r2SCAN+rVV10 predicts that a 4-layer stack of BN in Ab Bc Ab Ba stacking (atomic planes listed from the bottom, A/B/C for anions and a/b/c for cations) (remark: not checked against measurements) has a layer-projected weight of the conduction band minimum (CBM) on layer 1 from the bottom of 8 %, a layer-projected weight of the conduction band minimum (CBM) on layer 2 from the bottom of 48 %, a layer-projected weight of the conduction band minimum (CBM) on layer 3 from the bottom of 34 % and a layer-projected weight of the conduction band minimum (CBM) on layer 4 from the bottom of 11 %. RPBE predicts that the Ru adatom on Os2Al3-structured Ru2Al3(101) with Al termination (ideal surface with the energetically preferred termination) (remark: not checked against measurements; its lowest form is Ru on Al's site plus Al adatom; may include the magnetism of the slab's underside; uses lower magnetic states in which it wasn't relaxed; this ideal face wouldn't be stable in equilibrium) has an effective formation energy (stoichiometric bulk reference, 300 °C) of 1.21 eV.